When the second transition state in the aqueous cleavage of the Si-N bond of Si(NHSiH3)3-NH2 (a cluster model of silicon nitride) by HF with HCl (3 further explicit waters, etchant at 1 mol/L, its parts already together, associative path; at this point: H transfer) is calculated with B3LYP-D4/C-PCM, the Si-N distance (bond to the leaving group) is 1.985 Å and the magnitude of the imaginary frequency is 647 cm-1.
We ran scalar-relativistic LDA on an isolated pair of neutral Mg and La atoms (lowest electronic state found, head-on collision, by centre-of-mass energy) (remark: not checked against measurements) and found that its distance of closest approach (at 1 eV) is 2.276 Å, its distance of closest approach (at 3 eV) is 2.057 Å, its distance of closest approach (at 10 eV) is 1.718 Å, its distance of closest approach (at 30 eV) is 1.411 Å, its distance of closest approach (at 100 eV) is 1.047 Å and its distance of closest approach (at 300 eV) is 0.775 Å.